Hf3ZrN2 in P-3m1 by r2SCAN meta-GGA → hafnium electric field gradient (Vzz) -2.58 ×10²¹ V/m², asymmetry parameter of the electric field gradient at Hf 0.84, Hf quadrupolar coupling constant CQ (absolute value) 210 MHz, highest nuclear quadrupole resonance frequency of hafnium 41.6 MHz, zirconium electric field gradient (Vzz) -0.62 ×10²¹ V/m², asymmetry parameter of the electric field gradient at Zr 0.00